An O interstitial in α-PbO2-type germania (space group #60) was studied in DD-RSH-CAM (remark: further charges may be stable), where its transition level ε(+/0) measured from the VBM equals 2.26 eV and its transition level ε(+/0) measured down from the CBM equals 2.99 eV.
Within r2SCAN+rVV10 with HSE06 band edges, Na on K's site in K3Na2SnP3 (space group Cmce) (site 8f at 0 0.24 0.18) is found to have a transition level ε(+/0) measured from the VBM of 0.11 eV and a transition level ε(+/0) measured down from the CBM of 1.71 eV.
Interstitial H in K2NiF4-type Ca2SiO4 (space group I4/mmm) was studied in r2SCAN with HSE06 band edges, where its transition level ε(+/-) measured from the VBM equals 3.46 eV and its transition level ε(+/-) measured down from the CBM equals 2.66 eV.
A complex of Ga-site Cu and As-site Si in GaAs (gallium arsenide) was studied in r2SCAN (remark: Cu_Ga–Si_As can rearrange into a lower defect), where its transition level ε(-/2-) measured from the VBM equals 0.57 eV and its transition level ε(2-/3-) measured from the VBM equals 1.11 eV.